1. ZnGa2Se4 [P-42c]: HSE06 hybrid DFT computed band gap 2.28 eV; vs experiment: ZnGa2Se4 (phase not stated): band gap 2.2 eV (298 K, approximate; structure uncertain)
2. C3Nb3Sb [P4mm]: r2SCAN meta-GGA computed band gap 0.00 eV
3. S5TaY2 [Pnnm]: r2SCAN+rVV10 computed band gap 0.06 eV
4. NiTe6V6 [P-62m]: HSE06 hybrid DFT computed band gap 1.00 eV